Simulation summary

tetragonal Ga₂AlNAs₂ (I4̄m2) by PET-OMAD-S (machine-learned potential) → formation energy from the elements -0.21 eV atom⁻¹
hexagonal SrHfZn₆Ge₃ (P6̄) by PBEsol → formation energy from the elements -0.24 eV atom⁻¹
rhombohedral ordered Si₀.₇₅Ge₀.₂₅O₂ (R3̄), +1.5% (0001) biaxial strain by HSE06@PBE → theoretical electronic band gap 4.15 eV
NbMoAl10 (P312) by r²SCAN (remark: doubtful: it includes the strain energy of another functional's geometry) → formation energy from the elements -0.26 eV atom⁻¹
SrCdZnAs2 (P3m1) by SevenNet-l3i5 (machine-learned potential) → lowest Γ-point phonon frequency excluding acoustic modes (imaginary reported as negative) 58.75 cm-1
rhombohedral ScInO₃ (R3c) by AM05 → effective mass of electrons 0.39 m_0
Zr2CN (P4/mmm) by MACE-MPA-0 (machine-learned potential) (remark: without LO-TO splitting) → top zone-centre optical mode 423 cm-1
Ti2N2O (Cmc21) by r²SCAN (remark: doubtful) → hole eff. mass (directional harmonic avg.) 2.177 m_0